We ran rVV10 on 2H-WTe₂ and found that its enthalpy of formation is 0.03 eV atom⁻¹. Experimentally, WTe2 (Pmn21) has a formation enthalpy of -0.131 eV/atom (single crystal, 298.15 K, fluorine combustion calorimetry).

We ran SevenNet-0 (machine-learned potential) on RuNi (space group No. 123) and found that its enthalpy of formation is 0.14 eV atom⁻¹.

When ordered Zr₀.₅Ti₀.₅Se₂ (space group No. 115) is calculated with LAK (remark: doubtful: it includes the strain energy of another functional's geometry), the enthalpy of formation is -0.95 eV atom⁻¹.

We ran LAK on CdHgBe₂Se₄ (space group No. 156) (remark: doubtful: it includes the strain energy of another functional's geometry) and found that its enthalpy of formation is -0.50 eV atom⁻¹.

We ran DFT (PBEsol) on Zr₃NbTi₄Si₈ (space group No. 25) (remark: doubtful: it includes the strain energy of another functional's geometry) and found that its enthalpy of formation is -0.58 eV atom⁻¹.

When NaLaSn2O6 (space group P4/mmm) is calculated with LAK, the enthalpy of formation is -2.42 eV atom⁻¹.

We ran DFT (PBEsol) on AgBPb (space group P63/mmc) and found that its enthalpy of formation is 1.11 eV atom⁻¹.

When Mg₃Cd₃Zn₂O₈ (space group No. 25) is calculated with MACE-MPA-0 (machine-learned potential), the enthalpy of formation is -1.80 eV atom⁻¹.

When HfZr2VO8 (space group Amm2) is calculated with WC (remark: doubtful: it includes the strain energy of another functional's geometry), the enthalpy of formation is -3.25 eV atom⁻¹.

When BaRhAgIn₂ (space group No. 107) is calculated with DFT (PBEsol), the enthalpy of formation is -0.30 eV atom⁻¹.

We ran PET-MAD-S 1.6 (machine-learned potential) on ordered In₀.₅Ga₀.₅Se (space group No. 108) (remark: doubtful: it includes the strain energy of another functional's geometry) and found that its enthalpy of formation is -0.61 eV atom⁻¹.

When ordered InP₀.₈As₀.₂ (space group No. 160) is calculated with AM05, the enthalpy of formation is -0.21 eV atom⁻¹.